Simulation summary

Crystal; Symmetry; Case; Method; Remark; Result
gallium nitride GaN; -; interstitial cobalt atom, net spin 3 μB at charge +2 and 2 μB at charge +1; HISS + one-dimensional multiphonon theory with HSE06 coupling; "other routes probably dominate; depends on where the coupling is taken; such values missed their lab check badly, and real capture can be far faster"; direct nonradiative multiphonon hole capture cross section at T = 300 K, initial charge state +1 8.8e-23 cm²
4H-SiC; P63mc; interstitial H next to interstitial N, net spin 1 μB at charge +1 and 0 μB at charge 0; DD-r2SCAN + one-dimensional multiphonon theory with HSE06 coupling; such values missed their lab check badly, and real capture can be far faster; direct nonradiative multiphonon hole capture cross section at T = 300 K, initial charge state 0 1.8e-15 cm²
m-HfO₂; -; nitrogen–hydrogen defect pair (Nᵢ–Hᵢ), net spin 0 μB at charge 0 and 1 μB at charge -1; DD-r2SCAN + one-dimensional multiphonon theory with HSE06 coupling; "a lower electronic state was found; one charge is never the lowest (negative U); from an extrapolated curve; other routes probably dominate; such values missed their lab check badly, and real capture can be far faster"; direct nonradiative multiphonon electron capture cross section at T = 300 K, initial charge state 0 1.4e-20 cm²
beta-Si₃N₄; -; nitrogen-on-silicon antisite defect, net spin 0 μB at charge -1 and 1 μB at charge -2; HSE06 + one-dimensional multiphonon theory; "depends on where the coupling is taken; such values missed their lab check badly, and real capture can be far faster"; "direct nonradiative multiphonon electron capture cross section at T = 300 K, initial charge state -1 5.3e-23 cm²; direct nonradiative multiphonon electron capture cross section at T = 150 K, initial charge state -1 5.7e-24 cm²; direct nonradiative multiphonon electron capture cross section at T = 450 K, initial charge state -1 2.6e-22 cm²; direct multiphonon electron capture coefficient at 300 K for the defect in charge state -1 7.4e-16 cm³/s; activation energy of the electron capture cross-section near 300 K, charge state -1 0.09 eV"
Si; -; interstitial hafnium atom, net spin 3 μB at charge +1 and 2 μB at charge 0; HISS + one-dimensional multiphonon theory with HSE06 coupling; "the spin is unsure; from an extrapolated curve; other routes probably dominate; such values missed their lab check badly, and real capture can be far faster"; direct nonradiative multiphonon electron capture cross section at T = 300 K, initial charge state +1 1e-14 cm²
ordered Hf₀.₅Zr₀.₅O₂; Pc; copper-on-hafnium substitution, net spin 4 μB at charge +1 and 3 μB at charge 0; r2SCAN + one-dimensional multiphonon theory with HSE06 coupling; "one charge is never the lowest (negative U); the same atoms are lower as another defect; the spin is unsure; one charge would lose its carrier to a band; the host also self-traps holes; from an extrapolated curve; such values missed their lab check badly, and real capture can be far faster"; direct nonradiative multiphonon hole capture cross section at T = 300 K, initial charge state 0 2.5e-19 cm²
α-quartz SiO₂; P3₂21; interstitial hydrogen atom, net spin 1 μB at charge 0 and 0 μB at charge -1; HSE06 + one-dimensional multiphonon theory; "one charge is never the lowest (negative U); one vibration describes it poorly; from an extrapolated curve; other routes probably dominate; such values missed their lab check badly, and real capture can be far faster"; "direct nonradiative multiphonon hole capture cross section at T = 300 K, initial charge state -1 2.1e-20 cm²; direct nonradiative multiphonon hole capture cross section at T = 150 K, initial charge state -1 2.5e-20 cm²; direct nonradiative multiphonon hole capture cross section at T = 450 K, initial charge state -1 3.5e-20 cm²; C_p (300 K, direct multiphonon capture, defect charge q = -1 before capture) 1.2e-13 cm³/s; apparent activation energy E_σ for hole capture at charge -1, from the cross-section near 300 K 0.01 eV"